hafnium silicate (HfSiO4) (I41/amd), complex of an yttrium dopant on a hafnium site and a boron dopant on a silicon site (Y_{Hf}–B_{Si}), q = 0 / r2SCAN meta-GGA (remark: such values missed their lab check) / initial-state ΔBE(O 1s) vs. defect-free crystal (single atom at r = 1.0 Å from defect center) 2.79 eV / initial-state contribution to the O 1s XPS binding-energy shift from the pristine crystal, averaged over 2 atoms 2.3 Å from the defect centre -0.28 eV / initial-state ΔBE(O 1s) vs. defect-free crystal (single atom at r = 2.5 Å from defect center) 2.80 eV / initial-state contribution to the O 1s XPS binding-energy shift from the pristine crystal, averaged over 2 atoms 2.6 Å from the defect centre -0.08 eV / initial-state ΔBE(Si 2p) vs. defect-free crystal (single atom at r = 2.6 Å from defect center) -0.20 eV / initial-state ΔBE(O 1s) vs. defect-free crystal (single atom at r = 2.9 Å from defect center) -0.01 eV
monoclinic ZrO2 (P21/c), Au on Zr's site, charge -1 / r2SCAN meta-GGA (remark: such values missed their lab check) / initial-state O 1s core-level binding-energy shift relative to the perfect crystal, averaged over 2 atoms 2.0 Å from the defect center (3rd highest value among 3 site types at that distance) 0.48 eV / initial-state O 1s core-level shift (ΔBE) from pristine bulk for one atom in the shell 2.0 Å from the defect center, ranked 2nd of the shell's 3 site classes by decreasing value 0.55 eV / O 1s binding energy shift from the defect-free crystal in the initial-state approximation, for one atom 2.0 Å from the defect centre (highest value of 3 site types at this distance) 0.73 eV / initial-state ΔBE(O 1s) vs. defect-free crystal (single atom at r = 2.9 Å from defect center) -0.72 eV / initial-state ΔBE(O 1s) w.r.t. perfect crystal (one atom at r = 3.0 Å from defect center, 3rd highest value of 3 site types at this r) -0.84 eV / initial-state O 1s core-level shift (ΔBE) from pristine bulk for one atom in the shell 3.0 Å from the defect center, ranked 2nd of the shell's 3 site classes by decreasing value -0.64 eV